Within DFT (LDA), SrCa5Sn10 (space group Amm2) is found to have a DOS near EF (about ±0.4 eV) of 0.406 states/eV per atom. Within hybrid DFT (HSE06), a neutral Pd vacancy in Ti2PdN (space group R-3m) (28-atom cell) (remark: doubtful: the average over energy may be far from the value at the Fermi level itself, and can even change the other way) is found to have a DOS near EF (about ±0.4 eV) of 0.493 states/eV per atom. The Cu_Ru defect in RuCoNi2 (space group No. 187) (25% Cu doping) was studied in DFT (r2SCAN), where its DOS near EF (about ±0.4 eV) equals 1.043 states/eV per atom, its spin polarization near the Fermi level equals -46.67 %, its net μ_spin per cell equals 15.34 μB and its largest on-site spin moment equals 2.049 μB. The P_O defect (next to 2 Ni) in low-temperature orthorhombic La2NiO4 (12.5% P doping) was studied in hybrid DFT (HSE06) (remark: doubtful: it relaxed to a cell whose proportions differ from the given one's by over 8%), where its DOS near EF (about ±0.4 eV) equals 0.052 states/eV per atom, its spin polarization near the Fermi level equals -20.61 %, its net μ_spin per cell equals 4 μB and its largest on-site spin moment equals 1.615 μB. Within DFT (r2SCAN), the Se_Ir defect in pyrite iridium oxide (12.5% Se doping) is found to have a DOS near EF (about ±0.4 eV) of 0.550 states/eV per atom. Within DFT (r2SCAN), Co3Pd2 (space group No. 187) is found to have a DOS near EF (about ±0.4 eV) of 0.871 states/eV per atom, a spin polarization near the Fermi level of -69.54 % and a largest on-site spin moment of 2.242 μB. The Sn_Mg defect in Heusler MgNi2In (1-in-8 replacement) was studied in DFT-PBEsol, where its DOS near EF (about ±0.4 eV) equals 0.574 states/eV per atom. YCu4 (space group No. 69) was studied in HISS, where its DOS near EF (about ±0.4 eV) equals 0.349 states/eV per atom. Ge substituting for Si in CaMnFeSi2 (space group I-4m2) (25% Ge) was studied in HSEsol, where its DOS near EF (about ±0.4 eV) equals 0.344 states/eV per atom, its spin polarization near the Fermi level equals -5.56 %, its net μ_spin per cell equals 13.61 μB and its largest on-site spin moment equals 3.924 μB. Within vdW-DF-C09, a neutral Se-on-W antisite (site 1 of 3) in W3ReS4Se4 (space group Pmm2) (24-atom cell) is found to have a DOS near EF (about ±0.4 eV) of 0.399 states/eV per atom. TaIrSi (space group Pnma) was studied in r2SCAN+rVV10+SOC, where its DOS near EF (about ±0.4 eV) equals 0.274 states/eV per atom. Within hybrid DFT (HSE06), the neutral Fe_Rh defect in Fe2RhAu (space group No. 123) (32 atoms per supercell) is found to have a DOS near EF (about ±0.4 eV) of 0.408 states/eV per atom, a spin polarization near the Fermi level of -56.99 %, a net μ_spin per cell of 61.07 μB and a largest on-site spin moment of 3.420 μB.